Computed values

According to HSE06 + SOC, an AlxGa1−xAs (x = 0.1875)/Al0.6875Ga0.3125As0.875P0.125 heterostructure, (001) orientation, at the in-plane lattice constant of GaAs has a ΔE_c (Al0.6875Ga0.3125As0.875P0.125 relative to Al0.1875Ga0.8125As) of 0.0747 eV, a ΔE_v (Al0.1875Ga0.8125As relative to Al0.6875Ga0.3125As0.875P0.125) of 0.340 eV, a theoretical E_g(Al0.1875Ga0.8125As) of 1.53 eV and a theoretical E_g(Al0.6875Ga0.3125As0.875P0.125) of 1.95 eV.

According to r²SCAN+rVV10, CoSi2(111)/ML α-In2Se3 (tetrahedral In down) has an unrelaxed work of adhesion of 0.313 J/m^2, an interface distance d of 3.11 Å, a work function Φ of the contact of 5.09 eV and a VL shift on addition of the two-dimensional layer of 0.907 eV.

According to r²SCAN+rVV10, a film of Au(111) (Fm-3m) on La4Ti3O12(0001) (R-3) has a shortest interatomic distance across the interface of 2.77 Å and a dipole potential step across the interface of 1.61 eV.

At the HSE06 + SOC level, a GaSb/AlxGa1−xSb (x = 0.875) heterostructure, (001) orientation, at the in-plane lattice constant of AlAs0.125Sb0.875 shows a ΔE_c (Al0.875Ga0.125Sb relative to GaSb) of 0.397 eV, a ΔE_v (GaSb relative to Al0.875Ga0.125Sb) of 0.388 eV, a theoretical E_g(GaSb) of 0.598 eV and a theoretical E_g(Al0.875Ga0.125Sb) of 1.38 eV.

At the r²SCAN+rVV10 with HSE06 band edges level, a vertical MoxW1−xSe2 (x = 0.75)/ZrSe2 heterostructure of monolayers shows a ΔE_c (Mo0.75W0.25Se2 relative to ZrSe2) of 1.10 eV.

According to r²SCAN+rVV10, C2/m CuAl(001) on Pm-3m RbGeI3(110) has a shortest interatomic distance across the interface of 2.36 Å and a dipole potential step across the interface of -0.697 eV.

According to r²SCAN+rVV10 with HSE06 band edges, the CuGaTe2(110) (I-42d)/ZrOS(110) (P2_13) heterointerface has a ΔE_v (CuGaTe2 relative to ZrOS) of 2.21 eV and a ΔE_c (CuGaTe2 relative to ZrOS) of -0.0708 eV.

According to r²SCAN+rVV10, a film of Nb5Si3(110) (I4/mcm) on ScAl3(111) (Pm-3m), lattice match 2 has a separation work of 3.22 J/m^2, a shortest interatomic distance across the interface of 2.63 Å and a V_CPD of -0.344 eV.

According to r²SCAN+rVV10, a film of Rh2P(100) (Fm-3m) on LaMg(100) (Pm-3m), lattice match 3 has a separation work of 4.16 J/m^2, a shortest interatomic distance across the interface of 2.73 Å and a V_CPD of 2.04 eV.

At the r²SCAN+rVV10 with HSE06 band edges level, HfN(100)/ML SnS2 (remark: the sheet didn't stay whole; this method failed a lab check: a barrier's change between two contacts, against spectra) shows a Schottky barrier Φ_n of 0.267 eV and a Schottky barrier Φ_p of 2.20 eV.

At the r²SCAN with hybrid band edges level, a GaN channel with a Hf0.6Ta0.4O1.6N0.4 dielectric (remark: a learned potential made the glass; this method failed a lab check: barrier for electrons) shows a ΔE_c (Hf0.6Ta0.4O1.6N0.4 relative to GaN) of 1.01 eV.

At the r²SCAN+rVV10 level, a film of MnAl(001) (P4/mmm) on BaTiO3(100) (P4mm) shows a shortest interatomic distance across the interface of 1.86 Å and a dipole potential step across the interface of 0.0231 eV.

According to a dielectric-dependent hybrid + SOC, a β-Al0.25In0.25Ga1.5O3/β-Al0.5In0.25Ga1.25O3 heterostructure, (−201) orientation, at the in-plane lattice constant of β-Al0.25In0.25Ga1.5O3 (remark: this method failed a lab check: barrier for holes) has a ΔE_v (β-Al0.25In0.25Ga1.5O3 relative to β-Al0.5In0.25Ga1.25O3) of -0.0540 eV.

According to r²SCAN+rVV10, P6422 TaSi2(0001) on P-1 In4Sn3O12(001) (remark: this method failed a lab check: work of separation) has a separation work of 2.33 J/m^2.

According to r²SCAN+rVV10, Pb(111)/ML MoSe2 has an unrelaxed work of adhesion of 0.441 J/m^2, an interface distance d of 3.31 Å, a work function Φ of the contact of 3.77 eV and a VL shift on addition of the two-dimensional layer of 0.508 eV.

According to r²SCAN+rVV10 with HSE06 band edges, the TbAs(100) (Fm-3m)/Bi2Al4O9(100) (Pbam) interface (remark: this method failed a lab check: a barrier's change between two metals on one substrate; 4f levels left out) has a Schottky barrier Φ_n of 2.11 eV and a Schottky barrier Φ_p of 1.75 eV.

At the r²SCAN+rVV10 with HSE06 band edges level, Pm-3m K3OI(100) on Fd-3m Si(110), fit 3 shows a ΔE_v (K3OI relative to Si) of -2.37 eV and a ΔE_c (K3OI relative to Si) of -1.13 eV.

According to HSE06 + SOC, InP/In0.375Al0.4375Ga0.1875As on InP(001) has a ΔE_c (In0.375Al0.4375Ga0.1875As relative to InP) of 0.158 eV, a ΔE_v (InP relative to In0.375Al0.4375Ga0.1875As) of -0.266 eV, a theoretical E_g(InP) of 1.38 eV and a theoretical E_g(In0.375Al0.4375Ga0.1875As) of 1.28 eV.

According to r²SCAN+rVV10, a film of CoSi2(111) (Fm-3m) on PdTe2(0001) (P-3m1) has a separation work of 0.910 J/m^2, a shortest interatomic distance across the interface of 2.60 Å and a V_CPD of 0.0551 eV.

According to HSE06 + SOC, a Ge/ZnxMg1−xSe (x = 0.875) heterostructure, (110) orientation, at the in-plane lattice constant of Ge (remark: this method failed a lab check: barrier for electrons) has a ΔE_c (Zn0.875Mg0.125Se relative to Ge) of 0.0599 eV.

At the r²SCAN+rVV10 level, Fm-3m Al(111) on Pnma Sr2Si(010) (remark: this method failed a lab check: work of separation) shows a separation work of 1.44 J/m^2.

According to r²SCAN+rVV10, a film of NiSi2(111) (Fm-3m) on Er2O2Se(0001) (P-3m1), lattice match 2 has a shortest interatomic distance across the interface of 1.75 Å and a dipole potential step across the interface of 1.16 eV.

At the r²SCAN+rVV10 level, a film of Ta2Se(001) (P4/nmm) on Bi2SiO5(100) (Cmc2_1) shows a shortest interatomic distance across the interface of 3.15 Å and a dipole potential step across the interface of -0.162 eV.

According to r²SCAN+rVV10 with HSE06 band edges, the ThIr5(10-10) (P6/mmm)/HfZrO4(101) (P-1) [baddeleyite (-101)] interface (remark: this method failed a lab check: a barrier's change between two metals on one substrate) has a Schottky barrier Φ_n of 1.29 eV and a Schottky barrier Φ_p of 4.07 eV.

At the r²SCAN+rVV10 level, P63/mmc Mo2GaC(10-10) on I-42d ZnSnAs2(101) shows a shortest interatomic distance across the interface of 2.28 Å and a dipole potential step across the interface of -0.269 eV.

At the r²SCAN+rVV10 level, Pm-3m TmTl(100) on P4/mbm V3B2(100) shows a separation work of 3.87 J/m^2, a shortest interatomic distance across the interface of 2.50 Å and a V_CPD of -0.135 eV.

At the r²SCAN+rVV10 with HSE06 band edges level, the TaN(10-10) (P-6m2)/InP(110) (F-43m) interface (remark: this method failed a lab check: a barrier's change between two metals on one substrate) shows a Schottky barrier Φ_n of 0.850 eV and a Schottky barrier Φ_p of 0.532 eV.

At the r²SCAN+rVV10 level, a film of HgI2(001) (P4_2/nmc) on AlF3(01-12) (R-3c) shows a separation work of 0.121 J/m^2, a shortest interatomic distance across the interface of 2.98 Å and a dipole potential step across the interface of -0.178 eV.

At the r²SCAN+rVV10 level, Pnma Ca2Si(100) on P63/mmc MgMoN2(0001) shows a separation work of 2.40 J/m^2, a shortest interatomic distance across the interface of 2.26 Å and a dipole potential step across the interface of -0.919 eV.

At the DFT (r2SCAN) level, a Pt/AlGaAs2(001) stack shows an interfacial energy per unit area (γ_int) of -1.31 J/m^2.

At the r²SCAN+rVV10 level, a film of NaInSe2(10-14) (R-3m) on BaSnO3(100) (Pm-3m) shows a separation work of 1.33 J/m^2, a shortest interatomic distance across the interface of 2.42 Å and a dipole potential step across the interface of -0.420 eV.

According to r²SCAN+rVV10 with HSE06 band edges, the LaYO3(110) (Pnma)/BaCu2O2(100) (I4_1/amd) heterointerface has a ΔE_v (LaYO3 relative to BaCu2O2) of -1.31 eV and a ΔE_c (LaYO3 relative to BaCu2O2) of 2.46 eV.